[PBE0-D3(BJ)//ωB97X-D3(BJ)] gas-phase dissociative electron attachment e⁻ + SiMe2(NHtBu) → SiMe(NHtBu) + CH3⁻ (remark: not checked against measurements): thermodynamic threshold (T = 0 K) = 2.21 eV
[CCSD(T)//ωB97X-D3(BJ)] breakup of a free Te(CF3) molecule into atomic tellurium and CF3⁻ on electron capture (remark: not checked against measurements): thermodynamic threshold (T = 0 K) = 0.34 eV
[B2GP-PLYP-D3(BJ)//ωB97X-D3(BJ)] reaction Ga(SiH3)2(g) + e⁻ → Ga(SiH3)⁺(g) + SiH3(g) + 2e⁻ (remark: not checked against measurements): thermodynamic threshold (T = 0 K) = 8.79 eV
[r2SCAN-D4//ωB97X-D3(BJ)] dissociative electron ionisation of an isolated BFI2 molecule into BFI⁺, atomic iodine and 2 outgoing electrons (remark: not checked against measurements): thermodynamic threshold (T = 0 K) = 10.86 eV
[r2SCAN-D4//ωB97X-D3(BJ)] dissociative electron ionisation of an isolated SiOCl(OH) molecule into SiO(OH)⁺, atomic chlorine and 2 outgoing electrons (remark: not checked against measurements): thermodynamic threshold (T = 0 K) = 13.69 eV
[PBE0-D3(BJ)//ωB97X-D3(BJ)] dissociative electron ionisation of an isolated CBrI molecule into CBr⁺, atomic iodine and 2 outgoing electrons: thermodynamic threshold (T = 0 K) = 11.01 eV
[CCSD(T)//ωB97X-D3(BJ)] the gas-phase dissociative electron attachment e⁻ + SiH2(NH2)2 → SiH2(NH2) + NH2⁻ (remark: not checked against measurements): thermodynamic threshold (T = 0 K) = 3.84 eV
[ωB97M-V//ωB97X-D3(BJ)] the gas-phase dissociative electron attachment e⁻ + WO2Br2 → WO2Br + Br⁻ (remark: not checked against measurements): thermodynamic threshold (T = 0 K) = 0.59 eV
[CCSD(T)//ωB97X-D3(BJ)] H⁻ production by DEA to gas-phase SnH2F2 with SnHF2 as the neutral fragment (remark: not checked against measurements): thermodynamic threshold (T = 0 K) = 2.42 eV
[PBE0-D3(BJ)//ωB97X-D3(BJ)] gas-phase dissociative electron attachment e⁻ + ZnMe(NSi2H6) → Zn(NSi2H6) + CH3⁻ (remark: not checked against measurements): thermodynamic threshold (T = 0 K) = 3.23 eV
[r2SCAN-D4//ωB97X-D3(BJ)] gas-phase dissociative ionization e⁻ + SnEt3 → SnEt2 + C2H5⁺ + 2 e⁻ (remark: not checked against measurements): thermodynamic threshold (T = 0 K) = 9.74 eV
[CCSD(T)//ωB97X-D3(BJ)] the gas-phase dissociative ionization e⁻ + SiCl2(SH) → SiCl(SH)⁺ + Cl + 2 e⁻ (remark: not checked against measurements): thermodynamic threshold (T = 0 K) = 11.85 eV
[ωB97M-V//ωB97X-D3(BJ)] gas-phase NH2⁺ formation via e⁻ + SiH(NH2)2 → SiH(NH2) + NH2⁺ + 2e⁻ (remark: not checked against measurements): thermodynamic threshold (T = 0 K) = 13.77 eV
[PBE0-D3(BJ)//ωB97X-D3(BJ)] dissociative electron ionisation of an isolated SeI2 molecule into SeI⁺, atomic iodine and 2 outgoing electrons (remark: not checked against measurements): thermodynamic threshold (T = 0 K) = 10.30 eV
[r2SCAN-D4//ωB97X-D3(BJ)] H⁻ production by DEA to gas-phase AsH2Cl with AsHCl as the neutral fragment (remark: not checked against measurements): thermodynamic threshold (T = 0 K) = 2.18 eV
[PBE0-D3(BJ)//ωB97X-D3(BJ)] the gas-phase dissociative electron attachment e⁻ + Hf(OMe)4(CO) → Hf(OMe)4⁻ + CO (remark: not checked against measurements): thermodynamic threshold (T = 0 K) = 0.81 eV